{"formula": "YScZr6Cu4", "sg": "Pmm2", "xc": "HSE", "density of states N(E) averaged over approximately EF ± 0.4 eV [states/eV per atom]": 0.723}
{"formula": "HfWN2", "sg": "P-6, #174", "case": "+0.8% (10-10) biaxial strain", "xc": "r²SCAN", "density of states N(E) averaged over approximately EF ± 0.4 eV [states/eV per atom]": 0.161, "ΔE vs. the undeformed cell [meV atom⁻¹]": 2.648, "mean in-plane stress σ∥ (positive = tensile) [GPa]": 4.716}
{"formula": "Sc4IrCu3", "sg": "I4/mmm, #139", "case": "I4/mmm ordering, 50% unlike pairs", "xc": "HISS", "density of states N(E) averaged over approximately EF ± 0.4 eV [states/eV per atom]": 0.498}
{"formula": "Y5Sn3N8", "sg": "R-3m, #166", "xc": "GGA-PBEsol", "density of states N(E) averaged over approximately EF ± 0.4 eV [states/eV per atom]": 0.435, "GH [GPa]": 72.64, "E_Hill [GPa]": 186.0, "elastic tensor component C11 [GPa]": 235.1, "elastic tensor component C12 [GPa]": 75.95, "elastic tensor component C13 [GPa]": 98.13}
{"formula": "WSb2", "sg": "Pnnm", "xc": "GGA-PBEsol", "density of states N(E) averaged over approximately EF ± 0.4 eV [states/eV per atom]": 0.748}
{"formula": "Mn4Pd8MgInBi2", "sg": "C2/m, #12", "xc": "HISS", "density of states N(E) averaged over approximately EF ± 0.4 eV [states/eV per atom]": 0.253, "spin polarisation of the electronic states near the Fermi level [%]": -7.83, "maximum local spin moment [μ_B]": 4.606}
{"formula": "Nb3Co4Ge4", "sg": "Immm, #71", "case": "fixed Hf3Co4Ge4 cell", "xc": "HSE", "density of states N(E) averaged over approximately EF ± 0.4 eV [states/eV per atom]": 0.413}
{"formula": "V12Cu3Ni", "sg": "I4/mmm, #139", "xc": "GGA-PBEsol", "density of states N(E) averaged over approximately EF ± 0.4 eV [states/eV per atom]": 1.066}
{"formula": "ordered Zr0.5Hf0.5N", "sg": "P3m1, #156", "case": "fixed ZrTiN2 cell", "xc": "LAK", "density of states N(E) averaged over approximately EF ± 0.4 eV [states/eV per atom]": 0.261}
{"formula": "RuRh2In3", "sg": "I4/mmm, #139", "case": "+2.25% (001) biaxial strain", "xc": "GGA-PBEsol", "density of states N(E) averaged over approximately EF ± 0.4 eV [states/eV per atom]": 0.376, "ΔE vs. the undeformed cell [meV atom⁻¹]": 12.22, "mean in-plane stress σ∥ (positive = tensile) [GPa]": 5.468}
{"formula": "Mg2Ga", "sg": "P-62c, #190", "xc": "GGA-PBEsol", "density of states N(E) averaged over approximately EF ± 0.4 eV [states/eV per atom]": 0.355}
{"formula": "DyMoO4", "sg": "I41/amd, #141", "xc": "r²SCAN", "density of states N(E) averaged over approximately EF ± 0.4 eV [states/eV per atom]": 0.828, "spin polarisation of the electronic states near the Fermi level [%]": -17.51, "maximum local spin moment [μ_B]": 4.639}